crystal & method & breaking Cl-Si bond distance at the TS [Å] & absolute value of the transition-state imaginary frequency, frozen slab [cm-1] & total net Bader charge of the adsorbed species in the TS geometry [e] & E_ZPE(TS) − E_ZPE(IS) [eV] \\
\hline
dissociation of adsorbed SiCl₃ into adsorbed SiCl₂ and adsorbed Cl on the Si-terminated (021) surface of C49-TiSi₂ (indexed with a < c < b) & rev-vdW-DF2 & 2.39 & 22 & -0.65 & -0.02 \\